DFT results

Task: estimate the RPBE on rescaled rev-vdW-DF2 geometries result for substitutional In at the Al site 5.5 Å below the Al-terminated γ-TiAl(110) surface (indices of the four-atom cell) (remark: the same calculation in rev-vdW-DF2 missed its lab check on pure metals).
Answer: formation energy of substitutional In at the Al site relative to InH3(g) − 3/2 H2(g) and Al(s) -0.99 eV

Task: estimate the RPBE//rev-vdW-DF2 result for the reaction CH3C(CH2)(CH3)NH2* → CH3C(CH)(CH3)NH2* + H* on Ni(111) (remark: not checked against measurements).
Answer: reaction energy for separately adsorbed reactants and products -0.15 eV

Q: What does transition-state theory on r2SCAN+rVV10 (no better than guessing on published processes) give for the initial uptake of bis(ethylcyclopentadienyl)ruthenium after the inhibitor bis(dimethylamino)dimethylsilane (100 Pa; a layer with a one-molecule gap in each cell wherever it stays) on bare TiN(100) versus amorphous Si3N4 with 4.3 NH2 and 4.3 NH per nm² (precursor at 10 Pa) (remark: this method missed its lab check on sticking probabilities; first steps on ideal surfaces, not a film's selectivity; one patch of a glass that a learned potential made; the limits are for a further step that takes 1 s or no time; the slab has a lower form; this approach missed its lab check on selectivity; uptake on Si3N4 is rough; uptake on TiN(100) is rough)?
A: The lower-bound estimate of the decadic logarithm of the uptake-rate ratio of TiN(100) to Si3N4 at 350 °C is 11.4 and the upper limit of the common logarithm of the ratio of the uptake rate on the (100) surface of TiN to that on Si3N4 at 350 °C is 15.0.

Task: estimate the PBEsol result for vulcanite CuTe in Pmmn (r2SCAN structure, axes a < b < c) (remark: without dispersion, so weakly bound layers or chains may lie too far apart; the lattice has imaginary phonons at 295 K in one or more functionals).
Answer: areal ballistic conductance for transport normal to the (001) plane 0.0644 ×10¹⁵ S/m², areal ballistic conductance for transport normal to the (100) plane 0.609 ×10¹⁵ S/m², areal ballistic conductance for transport normal to the (010) plane 0.456 ×10¹⁵ S/m², areal ballistic conductance for transport normal to the (110) plane 0.640 ×10¹⁵ S/m², areal ballistic conductance for transport normal to the (101) plane 0.558 ×10¹⁵ S/m² and areal ballistic conductance for transport normal to the (011) plane 0.402 ×10¹⁵ S/m²